Crystal & Case & Functional & Remark & Result \\
\hline
the gas-phase reaction InH2(NH2) → InH + NH3 & - & r²SCAN-D4//PBE0-D3(BJ) & not checked against measurements & reaction enthalpy at 298 K 32.8 kJ mol⁻¹ \\
gas-phase reaction AlH2(EtCp) → AlH + cyclo[C(CH2CH3)CHCH2CHCH] & - & r²SCAN+rVV10//PBE0-D3(BJ) & the same calculation in ωB97M-V missed its lab check & reaction enthalpy at 298 K 232.4 kJ mol⁻¹ \\
the gas-phase reaction SeH2 + NH3 → SeH(NH2) + H2 & - & ωB97M-V//PBE0-D3(BJ) & not checked against measurements & reaction enthalpy at 298 K 105.4 kJ mol⁻¹; reaction Gibbs free energy at 298 K and 1 bar 112 kJ mol⁻¹; reaction Gibbs free energy at 500 K and 1 bar 115 kJ mol⁻¹; reaction Gibbs free energy at 700 K and 1 bar 118 kJ mol⁻¹ \\
vapor-phase ligand metathesis of InCl₃ with Al(CH₃)₃ giving In(CH₃)Cl₂ and Al(CH₃)₂Cl & - & r²SCAN-D4//ωB97X-D3(BJ) & not checked against measurements & enthalpy of reaction at 298 K -73.5 kJ mol⁻¹ \\
the gas-phase reaction SiH2(NHtBu)2 → SiH(NHtBu) + tBuNH2 & - & ωB97M-V//PBE0-D3(BJ) & not checked against measurements & reaction enthalpy at 298 K 207.4 kJ mol⁻¹; reaction Gibbs free energy at 298 K and 1 bar 154 kJ mol⁻¹; reaction Gibbs free energy at 500 K and 1 bar 115 kJ mol⁻¹; reaction Gibbs free energy at 700 K and 1 bar 77 kJ mol⁻¹ \\
the gas-phase silylation MoH2Cp2 + SiH2Cl2 → MoH(SiHCl2)Cp2 + H2 & - & ωB97M-V//ωB97X-D3(BJ) & not checked against measurements & enthalpy of reaction at 298 K -69.0 kJ mol⁻¹; Gibbs free energy change for the reaction at 100 °C and 1 bar -49.7 kJ mol⁻¹; Gibbs free energy change for the reaction at 200 °C and 1 bar -44.4 kJ mol⁻¹; Gibbs free energy change for the reaction at 300 °C and 1 bar -39.3 kJ mol⁻¹; Gibbs free energy change for the reaction at 400 °C and 1 bar -34.4 kJ mol⁻¹ \\
gas-phase protolysis MoH2Cp2 + HCl → MoH2CpCl + CpH & - & r²SCAN-D4//ωB97X-D3(BJ) & the same calculation in ωB97M-V missed its lab check on transition metals' reaction enthalpies & enthalpy of reaction at 298 K 116.1 kJ mol⁻¹ \\
the gas-phase reaction Sc(Me-amd)Cp2 → ScCp2 + Me-amd & Me-amd: N,N'-dimethylacetamidinate & CCSD(T)//PBE0-D3(BJ) & not checked against measurements; the program warned about an electronic state & reaction enthalpy at 298 K 479.1 kJ mol⁻¹ \\